First-principles data

At the r2SCAN+rVV10 level, a surface Ti atom (bonded to 5 O, and to F of the adsorbate; 1.3 Å below the adsorbate-free surface's top heavy atom; one of 2 alike) beside reacted F2 (split into 2 × F (on Ti)) on hydroxylated anatase TiO2(001) surface (4.7 terminal OH/nm²) (adsorption density 0.78 nm⁻²) (remark: the real surface's full reconstruction is left out; other products may be lower) shows a shortest Ti–O bond of 1.77 Å, a length of the longest titanium–oxygen bond of 2.20 Å and a d(Ti–F_ads) of 1.77 Å.